Calculated properties

Al5MgNi6 [Immm] by r2SCAN → number of 3d electrons per nickel atom in filled states 9.0, occupied Ni 3d band centre relative to EF -2.27 eV, number of 3p electrons per aluminum atom in filled states 2.5, occupied Al 3p band centre relative to EF -4.30 eV
AuCr3O8 [C2/m] by r²SCAN+U → number of 5d electrons per gold atom in filled states 9.4, occupied Au 5d band center relative to the valence band maximum -1.63 eV, number of 3d electrons per chromium atom in filled states 3.9, occupied Cr 3d band center relative to the valence band maximum -4.24 eV, number of 2p electrons per oxygen atom in filled states 4.7, occupied O 2p band center relative to the valence band maximum -3.74 eV
AgHg2InS4 [Cm] by r²SCAN+rVV10 → number of 4d electrons per silver atom in filled states 9.8, occupied Ag 4d band centre relative to EF -3.18 eV, number of 5d electrons per mercury atom in filled states 9.9, occupied Hg 5d band centre relative to EF -6.88 eV, number of 5s electrons per indium atom in filled states 1.0, occupied In 5s band centre relative to EF -7.14 eV
Bi4O12Ti3 [Pc] by r2SCAN → number of 2p electrons per oxygen atom in filled states 4.9, occupied O 2p band center relative to the valence band maximum -2.56 eV
Co3Ga2V3 [Pn-3m] by r2SCAN → number of 4p electrons per gallium atom in filled states 2.8, occupied Ga 4p band centre relative to EF -3.67 eV
Ce2Cl3N [Ibam] by r²SCAN+U → number of 5d electrons per cerium atom in filled states 1.3, occupied Ce 5d band center relative to the valence band maximum -3.48 eV, number of 4f electrons per cerium atom in filled states 1.2, occupied Ce 4f band center relative to the valence band maximum -0.21 eV, number of 2p electrons per nitrogen atom in filled states 3.9, occupied N 2p band center relative to the valence band maximum -2.05 eV
CrO3 [Pmc21] by r²SCAN+rVV10 → number of 3d electrons per chromium atom in filled states 3.9, occupied Cr 3d band center relative to the valence band maximum -3.73 eV, number of 2p electrons per oxygen atom in filled states 4.5, occupied O 2p band center relative to the valence band maximum -2.36 eV
Br8Mn3Pb [R-3m] by r²SCAN+U+rVV10 → number of 6s electrons per lead atom in filled states 2.0, occupied Pb 6s band center relative to the valence band maximum -6.38 eV, number of 6p electrons per lead atom in filled states 1.5, number of 3d electrons per manganese atom in filled states 5.2, occupied Mn 3d band center relative to the valence band maximum -3.54 eV, number of 4p electrons per bromine atom in filled states 5.5
Au3CaGe [I4mm] by r2SCAN → number of 5d electrons per gold atom in filled states 9.7, occupied Au 5d band centre relative to EF -4.74 eV, number of 4s electrons per germanium atom in filled states 1.6, occupied Ge 4s band centre relative to EF -9.09 eV, number of 4p electrons per germanium atom in filled states 3.4, occupied Ge 4p band centre relative to EF -3.71 eV
C16H14N4O3S [P-1] by r²SCAN+rVV10 → number of 2p electrons per carbon atom in filled states 2.7, occupied C 2p band center relative to the valence band maximum -5.36 eV, number of 1s electrons per hydrogen atom in filled states 0.7, occupied H 1s band center relative to the valence band maximum -6.27 eV, number of 2p electrons per oxygen atom in filled states 4.3, occupied O 2p band center relative to the valence band maximum -4.43 eV
Hf2N2O [P1] by r2SCAN → number of 5d electrons per hafnium atom in filled states 1.9, occupied Hf 5d band center relative to the valence band maximum -3.45 eV, number of 2p electrons per oxygen atom in filled states 5.0, occupied O 2p band center relative to the valence band maximum -4.25 eV, number of 2p electrons per nitrogen atom in filled states 4.2, occupied N 2p band center relative to the valence band maximum -2.31 eV
AsLaPd2Sb [P4/nmm] by r2SCAN → number of 5d electrons per lanthanum atom in filled states 2.1, occupied La 5d band centre relative to EF -2.66 eV, number of 4f electrons per lanthanum atom in filled states 0.2, occupied La 4f band centre relative to EF -1.86 eV, number of 4d electrons per palladium atom in filled states 9.3, occupied Pd 4d band centre relative to EF -3.58 eV
Cm(OH)2Br [P21/m] by r2SCAN → number of 1s electrons per hydrogen atom in filled states 0.3, occupied H 1s band center relative to the valence band maximum -5.91 eV, number of 4p electrons per bromine atom in filled states 5.4, occupied Br 4p band center relative to the valence band maximum -1.44 eV
F5Na4Tl [C2/m] by r2SCAN → number of 6s electrons per thallium atom in filled states 1.7, occupied Tl 6s band center relative to the valence band maximum -2.84 eV, number of 6p electrons per thallium atom in filled states 0.6, occupied Tl 6p band center relative to the valence band maximum -3.26 eV, number of 2p electrons per fluorine atom in filled states 5.8, occupied F 2p band center relative to the valence band maximum -2.67 eV
NiPtZn2 [I4/mmm] by r2SCAN → number of 3d electrons per nickel atom in filled states 9.1, occupied Ni 3d band centre relative to EF -1.45 eV, number of 5d electrons per platinum atom in filled states 9.3, occupied Pt 5d band centre relative to EF -3.64 eV, number of 3d electrons per zinc atom in filled states 10, occupied Zn 3d band centre relative to EF -7.42 eV
C6H20BGaO [P-1] by r²SCAN+rVV10 → number of 4s electrons per gallium atom in filled states 0.8, occupied Ga 4s band center relative to the valence band maximum -4.98 eV, number of 4p electrons per gallium atom in filled states 1.2, occupied Ga 4p band center relative to the valence band maximum -3.25 eV, number of 1s electrons per hydrogen atom in filled states 0.8, occupied H 1s band center relative to the valence band maximum -4.00 eV
AgO4PtRh [Imma] by r2SCAN → number of 4d electrons per silver atom in filled states 9.8, occupied Ag 4d band center relative to the valence band maximum -2.28 eV, number of 5d electrons per platinum atom in filled states 7.7, occupied Pt 5d band center relative to the valence band maximum -4.24 eV, number of 4d electrons per rhodium atom in filled states 7.3, occupied Rh 4d band center relative to the valence band maximum -2.25 eV
Ba6Mg23 [Fm-3m] by r2SCAN → number of 5p electrons per barium atom in filled states 6.0, occupied Ba 5p band centre relative to EF -14.08 eV
Sr2CrPt4Ga3 [P-4m2] by r2SCAN → number of 3d electrons per chromium atom in filled states 5.0, occupied Cr 3d band centre relative to EF -1.76 eV, number of 5d electrons per platinum atom in filled states 9.1, occupied Pt 5d band centre relative to EF -3.62 eV, number of 4s electrons per gallium atom in filled states 1.4, occupied Ga 4s band centre relative to EF -6.81 eV
Sc4GeS2 [Cmcm] by r2SCAN → number of 3p electrons per sulfur atom in filled states 4.7, occupied S 3p band centre relative to EF -5.47 eV
AgCl6NaPu [P-31c] by r²SCAN+U → number of 4d electrons per silver atom in filled states 9.9, occupied Ag 4d band center relative to the valence band maximum -1.38 eV, number of 6d electrons per plutonium atom in filled states 2.2, number of 5f electrons per plutonium atom in filled states 4.8, occupied Pu 5f band center relative to the valence band maximum -2.02 eV, number of 3p electrons per chlorine atom in filled states 5.4
I6Rb2U [P21/c] by r²SCAN+U → number of 4p electrons per rubidium atom in filled states 6.0, occupied Rb 4p band center relative to the valence band maximum -9.99 eV, number of 6d electrons per uranium atom in filled states 2.4, number of 5f electrons per uranium atom in filled states 2.8, occupied U 5f band center relative to the valence band maximum -0.63 eV, number of 5p electrons per iodine atom in filled states 5.4
AgBr6Co2 [C2/c] by r²SCAN+U+rVV10 → number of 4d electrons per silver atom in filled states 9.6, occupied Ag 4d band center relative to the valence band maximum -3.34 eV, number of 3d electrons per cobalt atom in filled states 7.3, occupied Co 3d band center relative to the valence band maximum -3.67 eV, number of 4p electrons per bromine atom in filled states 5.5, occupied Br 4p band center relative to the valence band maximum -2.14 eV
AgP2Se6Tm [P-31c] by r²SCAN+rVV10 → number of 4d electrons per silver atom in filled states 9.9, occupied Ag 4d band center relative to the valence band maximum -3.02 eV, number of 5d electrons per thulium atom in filled states 1.8, number of 3p electrons per phosphorus atom in filled states 3.0, number of 4p electrons per selenium atom in filled states 4.5, occupied Se 4p band center relative to the valence band maximum -2.56 eV
Cl6CsSbTl2 [R3] by r²SCAN+rVV10 → number of 5p electrons per cesium atom in filled states 6.0, occupied Cs 5p band center relative to the valence band maximum -6.97 eV, number of 6s electrons per thallium atom in filled states 2.0, occupied Tl 6s band center relative to the valence band maximum -3.36 eV, number of 6p electrons per thallium atom in filled states 0.7, number of 5s electrons per antimony atom in filled states 1.9
OS4Sr5 [I4] by r²SCAN+rVV10 → number of 2p electrons per oxygen atom in filled states 5.4, occupied O 2p band center relative to the valence band maximum -0.96 eV, number of 3p electrons per sulfur atom in filled states 5.4, occupied S 3p band center relative to the valence band maximum -1.09 eV
Co6SiV [P4/mmm] by r2SCAN → number of 3d electrons per vanadium atom in filled states 3.9, occupied V 3d band centre relative to EF -2.81 eV, number of 3d electrons per cobalt atom in filled states 7.8, occupied Co 3d band centre relative to EF -2.71 eV, number of 3p electrons per silicon atom in filled states 3.2, occupied Si 3p band centre relative to EF -5.08 eV
Ga5IrTi6 [Immm] by r2SCAN → number of 4p electrons per gallium atom in filled states 2.5, occupied Ga 4p band centre relative to EF -3.27 eV
Hg4MgSe5 [P3m1] by r²SCAN+rVV10 → number of 5d electrons per mercury atom in filled states 10, occupied Hg 5d band centre relative to EF -6.67 eV, number of 4p electrons per selenium atom in filled states 5.1, occupied Se 4p band centre relative to EF -2.54 eV
F3Ti [C2/c] by r²SCAN+U → number of 3d electrons per titanium atom in filled states 1.9, occupied Ti 3d band center relative to the valence band maximum -3.63 eV, number of 2p electrons per fluorine atom in filled states 5.6, occupied F 2p band center relative to the valence band maximum -5.87 eV
CuO6PtSr3 [C2/c] by r2SCAN → number of 3d electrons per copper atom in filled states 9.3, occupied Cu 3d band center relative to the valence band maximum -2.53 eV, number of 5d electrons per platinum atom in filled states 7.6, occupied Pt 5d band center relative to the valence band maximum -3.83 eV, number of 2p electrons per oxygen atom in filled states 5.2, occupied O 2p band center relative to the valence band maximum -2.86 eV
Al5Pd2Zr [I4/mmm] by r2SCAN → number of 4d electrons per zirconium atom in filled states 3.5, occupied Zr 4d band centre relative to EF -2.38 eV, number of 4d electrons per palladium atom in filled states 9.3, occupied Pd 4d band centre relative to EF -4.32 eV, number of 3p electrons per aluminum atom in filled states 2.1, occupied Al 3p band centre relative to EF -3.97 eV